Calculated properties

| Crystal | Space group | Theory | Remark | Result | measured |
|---|---|---|---|---|---|
| AsCaLi | Pnma | diffusion Monte Carlo on cohesion (with LDA's fixed nodes) | - | DMC cohesive energy 3.35 eV atom⁻¹ | - |
| NaMnZr2F11 | C2/m | r2SCAN+U | the magnetic order is undecided | total magnetic moment per atom 0.00 μB per atom | - |
| P₄RuSi₄ | P1 | G0W0 with the Wannier-Mott model (from r2SCAN) | - | lowest G₀W₀-BSE excitation energy at Q = 0 2.37 eV | - |
| CoMnF4 | Cmmm | r2SCAN+U | - | density ρ 4.22 g cm⁻³; decomposition energy (negative if stable) 2 meV atom⁻¹ | - |
| KOs₂P₂ | I4/mmm | r2SCAN+rVV10 | - | density ρ 8.08 g cm⁻³; energy of cohesion 5.46 eV atom⁻¹; DOS(EF) 0.40 per eV per atom | - |
| CaAlOsO5 | C2/c | r²SCAN | - | ΔEf -2.41 eV atom⁻¹ | - |
| Pb2Mg5Se7 | R-3m | r²SCAN | - | density ρ 5.62 g cm⁻³; decomposition energy (negative if stable) 46 meV atom⁻¹; energy of cohesion 3.48 eV atom⁻¹ | - |
| Se₅SnY₂ | P2₁/m | r2SCAN+rVV10 | - | total magnetic moment per atom 0.00 μB per atom | - |
| Sr2LaTa3O11 | Immm | r²SCAN | - | total magnetic moment per atom 0.00 μB per atom | - |
| Au₂Na₂Te₃Zn | P6₃mc | r²SCAN | - | volume per atom 27.3 A^3/atom | - |
| PuCm₂O₅ | R-3m | r²SCAN | - | ΔEf -3.52 eV atom⁻¹ | - |
| GeMn₆Os | Fm-3m | r²SCAN | - | density ρ 8.87 g cm⁻³; energy of cohesion 4.00 eV atom⁻¹; DOS(EF) 0.69 per eV per atom | - |
| STa₉ | P4/nmm | r2SCAN+rVV10 | - | volume per atom 17.6 A^3/atom | - |
| Li2NiCoO4 | P-1 | r2SCAN+U | - | theoretical E_gap 0.86 eV | - |
| Cd₂In₅Li₉Rh₄ | Pmm2 | r2SCAN+rVV10 | - | density ρ 6.47 g cm⁻³; energy of cohesion 2.99 eV atom⁻¹; DOS(EF) 0.375 per eV per atom | - |
| AuSbYb | P6₃mc | r²SCAN | - | ΔEf -0.91 eV atom⁻¹ | - |
| BaCdO₂ | Pnma | GGA-PBE | - | density ρ 6.71 g cm⁻³; decomposition energy (negative if stable) -38 meV atom⁻¹; energy of cohesion 4.04 eV atom⁻¹ | - |
| LaNi4Rh | Cmmm | r²SCAN | - | ΔEf -0.29 eV atom⁻¹ | - |
| dicesium manganese tetrachloride | I4/mmm | r2SCAN+U+rVV10 | - | volume per atom 31.3 A^3/atom | - |
| MgNi₂Sn₂ | P-3m1 | r²SCAN | - | bulk modulus B 102 GPa | - |
| K2NiF4-type Ba₂O₄Zr | - | r2SCANh | - | theoretical E_gap 4.47 eV | - |
| ilmenite magnesium titanium trioxide | - | evGW0 | - | theoretical E_gap 6.43 eV | band gap = 3.7 eV (geikielite) |
| BiO₆Ra₂Y | Fm-3m | r2SCAN+rVV10 | - | total magnetic moment per atom 0.00 μB per atom | - |
| MgP₂Sr₂ | Cmc2₁ | r2SCAN+rVV10 | - | density ρ 3.26 g cm⁻³; decomposition energy (negative if stable) -26 meV atom⁻¹; energy of cohesion 3.80 eV atom⁻¹ | - |